DFT results

Crystal	Space group	Theory	Result
MgZrPtAg	#216	DFT-PBEsol	Θ_D (elastic) 252.8 K
Cd₃Sn₃Bi₂AsSb₃	#8	DFT-r2SCAN	average nearest-neighbor distance around As (CN = 4) 2.586 Å; average nearest-neighbor distance around Bi (CN = 4) 2.841 Å
NaScH₄	#63	DFT-HSE06	average electron effective mass 1.10 m0
La₂YGa	#123	DFT-HSE06	⟨v_F⟩ 3.551 10⁵ m/s; VRH shear modulus G 30.15 GPa; Hill Young's modulus E_H 72.76 GPa; elastic stiffness coefficient c11 77.30 GPa; elastic stiffness coefficient c12 12.56 GPa; elastic stiffness coefficient c13 29.14 GPa